Simulation summary

compound, symmetry, method, average volume per atom [Å³ per atom]
BaAgF6, #2, DFT-r2SCAN, 14
Pd5B, #14, DFT-r2SCAN, 14